Calculated properties

1. La2SiO5(010) covered by Te2SO7(010): r2SCAN+rVV10 work of separation 0.21 J/m², shortest distance across 2.74 Å, interface dipole -0.62 eV
2. RhPb2 contact on β-Ga2O3(100): r2SCAN with HSE06 band edges (remark: this method failed its lab check) electron barrier 0.34 eV, hole barrier 3.84 eV